Calculated properties

Compound	Symmetry	System	experiment	Functional	Remark	Result
Sr₂PtIn₂As₃	P6̄m2, #187	-	-	r2SCAN+rVV10	-	E_form -0.9 eV atom⁻¹
Ba₃HfTa₂S₉	P6₃/mmc, #194	(101̄0) face	-	r²SCAN	perhaps lowered by a distortion	surface energy per unit area 0.9 J/m²
KHf2Zr4As3Te6	Amm2	-	-	r²SCAN	-	spin polarization of the current (negative for minority spin) 0.00 %; smallest principal plasma frequency 0.32 eV; ωp (maximum over directions) 2.76 eV; resistivity–mean free path product 49.2 10⁻¹⁶ Ω m²; best-axis resistivity scaling figure of merit ρ0 × λ 32.9 10⁻¹⁶ Ω m²; vF (rms) 4.72 10⁵ m/s
AlAsO4	Cmmm	temperature: 300	-	HSE06	-	largest eigenvalue of the κl tensor at room temperature (HSE06 + BTE) 70.75 W/m·K; average isotopically pure lattice thermal conductivity at room temperature (BTE, HSE06) 50.26 W/m·K; 4ph share of the total scattering rate of heat-carrying phonons at room temperature (HSE06 phonon BTE) 3.9 %; phonon mean-free-path at a normalised accumulated thermal conductivity of 0.5 at room temperature (Peierls–Boltzmann equation, HSE06) 74.2 nm; a-axis lattice thermal conductivity at room temperature (BTE, HSE06) 25.88 W/m·K; lattice thermal conductivity along the b axis at room temperature from the Boltzmann transport equation with HSE06 53.84 W/m·K
Zn₃Sn₂P₄Te	Cmc2₁, #36	-	-	r2SCAN+rVV10	-	volume 23 Å3/atom
SrTh₄V₆O₂₄	C2, #5	-	-	r2SCAN+U	-	K0 114 GPa
Cr₂O₃	Immm, #71	-	Cr2O3 (corundum, R-3c): ordered moment 2.8 μB (for Cr, neutron diffraction)	r2SCAN+U	-	largest atomic magnetic moment 2.43 μ_B; saturation magnetic polarisation Js 0.00 T; ferromagnetic stabilization energy relative to the lowest competing magnetic order -62 meV per magnetic atom
ZrPd2Be3	P6/mmm	(21-32) surface	-	r2SCAN+rVV10	-	surface energy per unit area 2.3 J/m²
ordered RbBr₀.₅Cl₂.₅	P2₁/m, #11	-	-	r²SCAN	-	ρ_calc 2.85 g cm⁻³; ΔE vs. competing phases -2 meV/atom; cohesive energy (E_coh) 2.39 eV atom⁻¹
InSb₂S₄Cl	C2/m, #12	-	-	HSE06	-	calculated band gap 2.0 eV
periclase (MgO)	-	temperature: 300, grain: 20	thermal conductivity 37.7 W/(m K) (298 K)	Boltzmann equation in PBEsol	-	average lattice thermal conductivity at room temperature from the Boltzmann transport equation (PBEsol) 53.67 W/m·K; lattice thermal conductivity along the least conductive direction at room temperature (BTE, PBEsol) 53.67 W/m·K; PBEsol-BTE phonon thermal conductivity anisotropy factor (maximum/minimum) at room temperature 1.00; average phonon linewidth-to-frequency ratio at room temperature from the Boltzmann transport equation with PBEsol 0.77 %; interband tunnelling share of κ_lat at room temperature (Boltzmann equation, PBEsol functional) 0.41 %; directionally averaged κL at room temperature for 20 nm grains from the PBEsol phonon BTE 19.27 W/m·K
Y₂GeTe₇	Cmm2, #35	-	-	vdW-DF-cx	-	ρ_calc 6.52 g cm⁻³; ΔE vs. competing phases 42 meV/atom; total DOS at the Fermi energy 0.28 per eV per atom